DFT results

Calculations on a neutral Nb vacancy (site 2 of 6) in Nb14WPt (Cmmm) (32-atom cell, from the pure elements) with GGA-PBEsol yield an E$_f$ of 2.98 eV.
With HSE06+D3, we obtain for a two-dimensional crystal of Bi1 Br1 Se1 (P3m1) (1 monolayer) an average nearest-neighbour interatomic distance of 2.907 angstrom, a z$_{max}$ − z$_{min}$ of the atomic positions of 3.429 angstrom and a unit cell dimension a of 4.134 angstrom.
Calculations on Ga2SSeTe (Cm) with r2SCAN+D3(BJ)-ATM+SOC (remark: doubtful) yield a conduction-band effective mass of 0.22 m_0.
With GGA-PBEsol, we obtain for the (001) surface plane of Pb1 Po1 (Fm$\bar{3}$m) (6.6 Å thick film) an E$_{vac}$ − E$_{VBM}$ of 4.36 eV.
With GGA-PBEsol, we obtain for Ba6 Ge1 O2 Sn1 (Fm$\bar{3}$m) a VRH shear modulus G of 27.94 GPa, an aggregate Young's modulus Y (VRH) of 68.44 GPa, a Hill-averaged Poisson ratio of 0.225, a longitudinal sound velocity v$_l$ (polycrystalline) of 3.753 km s⁻¹, a polycrystalline transverse sound velocity of 2.236 km s⁻¹ and a θ$_D$ from the mean sound velocity of 234.3 K.
Calculations on the (11$\bar{2}$0) surface plane of wurtsalt ZnZrN$_2$ (9.8 Å thick film) with GGA-PBEsol yield an E$_{vac}$ − E$_{CBM}$ of 2.27 eV.
Calculations on Cu2 S1 Te1 (P2$_1$) with GGA-PBEsol yield a density of electronic states g(E) within roughly 0.4 eV on either side of the Fermi level of 0.261 states/eV per atom.
Calculations on AlB2N2P (I-4m2) with r²SCAN yield a unit cell dimension a of 2.981 angstrom, a c lattice constant of 12.64 angstrom, a ρ of 3.181 g/cm^3, an average nearest-neighbour interatomic distance of 1.774 angstrom and a shortest interatomic distance d$_{min}$ of 1.719 angstrom.
Calculations on a neutral vacant Ti site in In1 Ti1 Zr2 (P4/mmm) (32-atom supercell) with GGA-PBEsol yield a density of electronic states g(E) within roughly 0.4 eV on either side of the Fermi level of 1.103 states/eV per atom.
Calculations on Zr3S3Se2Te (P3m1) with HSE06+D3(BJ) (remark: doubtful) yield a density of electronic states g(E) within roughly 0.4 eV on either side of the Fermi level of 0.149 states/eV per atom.
With LDA, we obtain for VPdAu (I4mm) a density of electronic states g(E) within roughly 0.2 eV on either side of the Fermi level of 1.005 states/eV per atom and an avg. Fermi velocity v$_F$ of 3.352 10⁵ m/s.
Calculations on the (10$\bar{1}$0) surface plane of hexagonal Laves phase MgIr$_2$ (13.4 Å thick film) with r²SCAN yield a calculated energy band gap of 0.00 eV.